First-principles data

Within r2SCAN, a neutral phosphorus-on-sulfur antisite defect (site 3 of 3) in a sheet of AgP₂S₆V (20 atoms/cell) (remark: not the ground state) is found to have a DOS near E_F (about ±0.4 eV) of 0.295 states/eV per atom, a near-E_F spin polarization of 36.42 %, a total magnetization of the cell of 3 μ_B and a largest on-site spin moment of 1.564 μ_B.
Within LDA, the (010) surface of MnCoGe (space group Pnma) (3.7 Å film) (remark: doubtful: it includes the strain energy of another functional's geometry) is found to have a surface energy of 2.31 J/m2.
Within BLYP, the (100) CoFeRh₂ surface (space group I4̄m2) (3.6 Å thick) is found to have a work function Φ of 4.12 eV.
The (11-20) surface of TlCrVI6 (space group P312) (3.5 Å film) was studied in PBEsol (remark: doubtful: a label or description may not fit the structure that was computed), where its ionization energy equals 4.98 eV.
Within HSE06, the (101̄1) Eu₂O₂S surface (space group P3̄m1) (8.9 Å thick) is found to have a magnetization M of 2.40 μB/atom.
Ge substituting for Sb in BaInSb (space group Pnma) (1 in 8) was studied in AM05, where its computed ε(lowest unoccupied) − ε(highest occupied) equals 0.000 eV.
the (110) In₄ScY₃ surface (space group P4/mmm) (5.1 Å thick) was studied in r2SCAN, where its work function Φ equals 3.55 eV.
Within MS0, a mercury-on-indium substitution (4-fold site) in In₄MgMnS₈ (space group R3m) (substituted fraction x = 1/8) (remark: not the ground state) is found to have a DOS near E_F (about ±0.4 eV) of 0.124 states/eV per atom, a near-E_F spin polarization of 99.75 %, a total magnetization of the cell of 9 μ_B and a largest on-site spin moment of 4.337 μ_B.
Within HISS, a neutral Sr-on-In antisite (site 1 of 5) in SrIrIn6 (space group Pmma) (32-atom cell) is found to have a DOS near E_F (about ±0.4 eV) of 0.253 states/eV per atom.
Within r2SCAN, a tellurium-on-copper substitution in delafossite CuLaO₂ (12.5% Te-doped) is found to have a total magnetization of the cell of 1 μ_B and a largest on-site spin moment of 0.163 μ_B.
Within mBEEF, a silver-on-rhodium substitution in Al₃Cu₂Hf₃Rh (space group P31m) (substituted fraction x = 1/6) (remark: doubtful: it includes the strain energy of another functional's geometry) is found to have a substitutional energy of 2.14 eV.
Within PBEsol, a lithium-on-copper substitution in Ca₄Cu (space group P1̄) (substituted fraction x = 1/6) is found to have a DOS near E_F (about ±0.4 eV) of 1.030 states/eV per atom.
Neutral interstitial boron in BMgRh₃ (space group Amm2) (30 atoms/cell) was studied in HSE03, where its DOS near E_F (about ±0.4 eV) equals 0.486 states/eV per atom.
the (112̄0) CSScY surface (space group P6₃mc) (8.9 Å thick) was studied in PBEsol, where its electron affinity equals 3.48 eV.
A sheet of Se₄SnZr (space group P2₁/m) (1 ML) was studied in r²SCAN+rVV10, where its ionization energy equals 6.20 eV.
An aluminum-on-palladium substitution in cubic PdSe₂ (substituted fraction x = 1/8) was studied in r2SCAN, where its substitutional energy equals -0.59 eV.